Calculations on Ta on Al's site in amorphous AlN with hybrid DFT (HSE06) (remark: this method missed its lab check in oxides; a learned potential made the glass) yield a standard deviation over sites of the vertical charge transition level above the VBM, charge +2 to +1 of 0.22 eV, a standard deviation over sites of the vertical charge transition level above the VBM, charge +1 to +2 of 0.44 eV, a standard deviation over sites of the vertical charge transition level above the VBM, charge +1 to 0 of 0.33 eV and a standard deviation over sites of the vertical charge transition level above the VBM, charge 0 to +1 of 0.52 eV.
Calculations on $\mathrm{Cl_{O}}$ in Al$_{40}$O$_{60}$ glass (at.%) with hybrid DFT (HSE06) (remark: this method missed its lab check; a learned potential made the glass; only 2 of 6 sites gave a value) yield a standard deviation over sites of the vertical charge transition level above the VBM, charge 0 to +1 of 0.21 eV.
Calculations on $\mathrm{Eu_{Al}}$ in Al$_{42.86}$N$_{14.29}$O$_{42.86}$ glass (at.%) with hybrid DFT (HSE06) (remark: this method missed its lab check in oxides; a learned potential made the glass; often inside a band) yield a standard deviation over sites of the vertical charge transition level above the VBM, charge 0 to +1 of 0.22 eV.
Calculations on $\mathrm{H_{i}}$ in Zr$_{16.67}$Si$_{16.67}$O$_{66.67}$ glass (at.%) with hybrid DFT (HSE06) (remark: this method missed its lab check; a learned potential made the glass) yield a standard deviation over sites of the vertical charge transition level above the VBM, charge -1 to 0 of 0.32 eV.
Calculations on $\mathrm{Te_{Si}}$ in Si$_{33.33}$O$_{66.67}$ glass (at.%) with hybrid DFT (HSE06) (remark: this method missed its lab check; a learned potential made the glass; HSE06 spreads holes too much in silica) yield a standard deviation over sites of the vertical charge transition level above the VBM, charge +2 to +1 of 1.15 eV, a standard deviation over sites of the vertical charge transition level above the VBM, charge +1 to 0 of 0.30 eV, a standard deviation over sites of the vertical charge transition level above the VBM, charge 0 to +1 of 0.26 eV and a standard deviation over sites of the vertical charge transition level above the VBM, charge -1 to 0 of 0.80 eV.
With hybrid DFT (HSE06), we obtain for $\mathrm{C_{i}}$ in La$_{40}$O$_{60}$ glass (at.%) (remark: this method missed its lab check; a learned potential made the glass) a standard deviation over sites of the vertical charge transition level above the VBM, charge -1 to -2 of 0.08 eV, a standard deviation over sites of the vertical charge transition level above the VBM, charge -2 to -1 of 0.17 eV, a standard deviation over sites of the vertical charge transition level above the VBM, charge -3 to -2 of 0.09 eV, a standard deviation over sites of the vertical charge transition level above the VBM, charge -3 to -4 of 0.12 eV and a standard deviation over sites of the vertical charge transition level above the VBM, charge -4 to -3 of 0.10 eV.
With hybrid DFT (HSE06), we obtain for Fe on Si's site in amorphous Si3N4 (remark: this method missed its lab check in oxides; a learned potential made the glass; only 2 of 6 sites gave a value) a standard deviation over sites of the vertical charge transition level above the VBM, charge +1 to 0 of 0.59 eV and a standard deviation over sites of the vertical charge transition level above the VBM, charge -3 to -2 of 0.13 eV.
Calculations on Ga on Al's site in amorphous Al2SiO5 with hybrid DFT (HSE06) (remark: this method missed its lab check; a learned potential made the glass; HSE06 spreads holes too much in silica) yield a standard deviation over sites of the vertical charge transition level above the VBM, charge -1 to 0 of 0.23 eV and a standard deviation over sites of the vertical charge transition level above the VBM, charge -2 to -1 of 0.61 eV.